Computed values

Q: What does WC give for Mg₂Si (P4/nmm, #129)?
A: The calculated band gap E_g is 0.00 eV.
Measurements on Mg2Si (cubic, Fm-3m) find a band gap of 0.77 eV.

Q: What does optB86b-vdW+SOC give for Mn₂SiSe₄ (Cmmm, #65)?
A: The calculated band gap E_g is 0.00 eV.

Q: What does DFT-PBEsol give for ferroelectric LiNbO3 (R3c) (-1% biaxial strain in the (0001) plane)?
A: The calculated band gap E_g is 3.49 eV.
Experiment gives unstrained LiNbO3 (R3c) an optical gap of 3.78 eV (single crystal, indirect, non-reduced crystal, optical absorption).

Q: What does DD-r2SCANH give for CdTe (at 3 GPa)?
A: The calculated band gap E_g is 1.92 eV.
In the lab, CdTe (F-43m) at ambient pressure shows a band gap of 1.47 eV (300 K).

Q: What does SCAN+rVV10 give for Ir₄Sb₄Se₃S (R3, #146) (on the lattice of Ir4Bi4Se3S)?
A: The calculated band gap E_g is 1.31 eV.

Task: estimate the r2SCAN0 result for c-BAs.
Answer: calculated band gap E_g 2.62 eV
In experiments on it, the band gap is 1.8 eV (approximate value).

Task: estimate the rev-vdW-DF2 result for NbTa2Mo (Fm-3m).
Answer: calculated band gap E_g 0.00 eV

Q: What does hybrid DFT (HSE06) give for Tl₄HgCd₃Cl₄ (I4̄2m, #121) (-1.2% biaxial strain in the (001) plane)?
A: The calculated band gap E_g is 0.00 eV.